Relaxed structures from a DFT study of the ligand transfer F* + ZrCl4 → Cl* + ZrFCl3, which hands Cl to a top La atom (originally bonded to 9 F) on LaF3(0001)

They can include metastable forms and reference structures, such as a clean host or a free molecule. Learned potentials proposed many of the starting structures, and made any amorphous part.

A slab (Cl4F81La27Zr), relaxed in r2SCAN+rVV10 with the first 24 atoms held:
113
Lattice="12.3864 0 0 6.1932 10.727 0 0 0 27.5" pbc="T T F"
F 9.851 0.834 6.003
F 6.738 0.966 6.004
F 1.99 1.778 6.003
F 3.66 4.408 6.004
F 12.938 4.535 6
F 8.18 5.353 6.004
F 9.845 7.982 6
F 6.738 8.114 6.003
F 14.376 8.937 6
F 10.323 3.577 6.57
F 16.513 7.152 6.57
F 10.322 10.725 6.57
F 0 0 7.025
F 6.193 3.575 7.03
F 12.386 7.151 7.018
La 8.314 2.275 7.205
La 4.007 2.389 7.205
La 12.455 2.486 7.204
La 14.505 5.848 7.205
La 10.198 5.968 7.205
La 6.259 6.062 7.205
La 8.312 9.424 7.204
La 16.392 9.543 7.204
La 12.455 9.638 7.205
F 8.26 0.001 8.007
F 2.064 3.577 8.007
F 8.255 7.148 8.007
F 2.274 0.896 8.427
F 5.832 1.156 8.429
F 10.472 1.527 8.416
F 8.475 4.47 8.418
F 12.025 4.732 8.414
F 4.276 5.101 8.409
F 14.66 8.05 8.406
F 5.831 8.306 8.408
F 10.473 8.669 8.425
F 8.11 2.13 9.607
F 12.68 2.386 9.606
F 3.979 2.642 9.601
F 14.301 5.712 9.604
F 6.482 5.953 9.603
F 10.176 6.213 9.607
F 8.11 9.274 9.6
F 12.685 9.535 9.601
F 16.373 9.788 9.603
F 4.128 0 10.382
F 10.322 3.575 10.409
F 4.129 7.152 10.359
La 10.286 1.213 10.84
La 12.385 4.726 10.84
La 4.092 4.798 10.828
La 8.294 4.787 10.841
La 6.186 8.296 10.827
La 14.496 8.36 10.827
La 6.188 1.144 10.861
La 2.108 1.213 10.86
F 6.189 3.574 10.894
F 12.387 7.156 10.893
La 10.282 8.371 10.86
F 6.197 10.725 10.887
F 2.067 3.577 11.313
F 8.256 7.153 11.313
F 14.449 10.724 11.313
F 4.214 2.122 12.047
F 12.115 9.591 12.047
F 8.44 9.741 12.045
F 12.149 2.417 12.055
F 8.406 2.573 12.056
F 10.411 5.736 12.056
F 5.921 6.013 12.053
F 14.634 6.169 12.054
F 16.607 9.273 12.054
F 4.026 4.49 13.242
F 6.486 8.39 13.241
F 14.263 8.571 13.241
F 10.225 0.91 13.255
F 12.677 4.826 13.254
F 8.063 4.992 13.256
F 6.456 1.243 13.356
F 1.889 1.395 13.356
F 10.233 8.091 13.355
F 10.323 3.575 13.602
F 4.129 7.152 13.643
F 4.129 0 13.692
La 4.109 2.348 14.462
La 8.395 2.427 14.459
La 12.282 2.48 14.459
La 10.291 5.82 14.458
La 6.105 6.044 14.47
La 14.568 5.994 14.471
La 16.487 9.417 14.471
La 8.298 9.535 14.461
La 12.365 9.57 14.462
F 12.389 0.021 14.76
F 6.21 3.564 14.761
F 12.368 7.142 14.76
F 8.258 0.021 14.964
F 14.433 3.566 14.963
F 8.275 7.141 14.962
F 4.165 5.367 15.631
F 14.953 8.013 15.631
F 5.658 8.075 15.631
F 10.36 1.808 15.658
F 8.776 4.426 15.659
F 11.833 4.49 15.658
F 2.788 0.761 15.786
F 5.457 0.78 15.787
F 10.333 9.185 15.786
Zr 10.32 10.726 17.415
Cl 4.12 2.499 17.556
Cl 8.148 9.486 17.551
Cl 12.491 9.484 17.554
Cl 4.122 0.002 19.757

A slab (Cl4F81La27Zr), relaxed in r2SCAN+rVV10 with the first 24 atoms held:
113
Lattice="12.3864 0 0 6.1932 10.727 0 0 0 27.5" pbc="T T F"
F 9.851 0.834 6.003
F 6.738 0.966 6.004
F 1.99 1.778 6.003
F 3.66 4.408 6.004
F 12.938 4.535 6
F 8.18 5.353 6.004
F 9.845 7.982 6
F 6.738 8.114 6.003
F 14.376 8.937 6
F 10.323 3.577 6.57
F 16.513 7.152 6.57
F 10.322 10.725 6.57
F 0 0 7.025
F 6.193 3.575 7.03
F 12.386 7.151 7.018
La 8.314 2.275 7.205
La 4.007 2.389 7.205
La 12.455 2.486 7.204
La 14.505 5.848 7.205
La 10.198 5.968 7.205
La 6.259 6.062 7.205
La 8.312 9.424 7.204
La 16.392 9.543 7.204
La 12.455 9.638 7.205
F 8.262 -0.001 8.04
F 2.063 3.573 8.04
F 8.253 7.152 8.029
F 2.299 0.914 8.407
F 5.849 1.121 8.418
F 10.435 1.522 8.395
F 8.489 4.5 8.404
F 12.025 4.702 8.403
F 4.25 5.108 8.415
F 14.68 8.08 8.384
F 5.851 8.279 8.406
F 10.435 8.675 8.404
F 8.047 2.231 9.609
F 12.625 2.278 9.591
F 4.097 2.654 9.595
F 14.23 5.805 9.581
F 6.46 5.885 9.624
F 10.238 6.221 9.611
F 8.072 9.343 9.631
F 12.623 9.434 9.606
F 16.483 9.783 9.614
F 4.137 0.017 10.33
F 10.319 3.568 10.325
F 4.126 7.135 10.305
La 2.102 1.189 10.832
La 10.312 1.229 10.817
La 12.36 4.743 10.82
La 8.306 4.758 10.835
La 6.152 8.304 10.837
La 14.482 8.319 10.795
La 10.308 8.398 10.84
La 6.172 1.179 10.869
La 4.114 4.791 10.851
F 12.361 7.147 11.013
F 6.206 10.708 11.047
F 6.198 3.598 11.096
F 14.444 3.578 11.169
F 14.456 10.713 11.162
F 8.251 7.158 11.274
F 4.074 2.108 12.049
F 12.166 2.596 12.041
F 14.731 6.052 12.019
F 8.515 2.485 12.084
F 10.311 5.601 12.062
F 5.867 6.15 12.092
F 16.455 9.14 12.098
F 8.611 9.729 12.109
F 12.105 9.76 12.091
F 10.713 0.803 13.132
F 13.89 8.144 13.127
F 1.798 1.305 13.27
F 6.283 1.63 13.289
F 4.11 4.522 13.329
F 7.974 4.914 13.268
F 12.57 5.008 13.267
F 10.442 8.009 13.272
F 6.45 8.547 13.283
F 10.273 3.474 13.711
F 16.456 7.191 13.838
F 4.254 0.033 13.853
F 14.447 10.712 14.164
La 12.26 2.363 14.448
La 14.44 6.071 14.424
La 4.107 2.33 14.486
La 8.223 2.452 14.517
La 10.302 5.763 14.469
La 6.142 6.12 14.477
La 12.356 9.403 14.499
La 16.572 9.543 14.495
La 8.427 9.632 14.507
F 14.403 3.624 14.811
F 8.282 7.173 14.866
F 6.116 3.743 14.962
F 6.283 10.718 15.038
F 12.312 7.034 15.076
F 10.182 1.421 15.531
F 14.69 8.372 15.504
F 2.591 0.927 15.685
F 11.777 4.307 15.679
F 8.765 4.456 15.698
F 5.64 8.093 15.72
F 10.332 8.911 15.711
F 4.074 5.428 15.794
Cl 6.227 0.967 16.283
F 3.945 3.069 16.978
Cl 14.305 5.944 17.675
Zr 4.027 4.801 17.822
Cl 6.23 5.719 17.796
Cl 3.904 4.178 20.074
